Calculated properties

When Ga2SeS (R3m) (under biaxial strain of +2% in the (0001) plane) is calculated with r2SCAN+D3(BJ) (remark: doubtful), the lattice constant c is 23.38 Å and the strain normal to the (0001) plane is -1.068 %.

We ran PBEsol on Rb2CdPb (Cmcm) and found that its shear modulus (Hill average) is 6.55 GPa, its Young's modulus (Hill average) is 16.70 GPa, its Poisson's ratio (Hill average) is 0.274, its longitudinal speed of sound in a polycrystal is 2.068 km/s, its transverse speed of sound in a polycrystal is 1.154 km/s and its elastic Debye temperature is 110.6 K.

We ran PBEsol on Cs2BaClI3 (Immm) and found that its mean electron mass is 0.37 electron masses.

When LaFeNb2O7Br (P4/mmm) is calculated with PBEsol, the volume is 15 Å³ per atom.